Calculated properties

With r2SCAN meta-GGA, we obtain for tetragonal KCu4S3 in P4/mmm, no. 123 a relative surplus of electronic states immediately below the Fermi energy over those immediately above of 42.1 % and a DOS on the side of E_F with fewer states of 0.31 per eV per atom.
With r2SCAN meta-GGA, we obtain for tetragonal RbCu4S3 in P4/mmm, no. 123 a relative surplus of electronic states immediately below the Fermi energy over those immediately above of 41.7 % and a DOS on the side of E_F with fewer states of 0.32 per eV per atom.